Computed values

We ran GFN1-xTB (tight binding) on Si3 Sn5 [P4̄3m, no. 215] and found that its V/N is 28.9 Å3/atom.

We ran SevenNet-0 (machine-learned potential) on Cu5 Sc1 [F4̄3m, no. 216] and found that its V/N is 13.5 Å3/atom.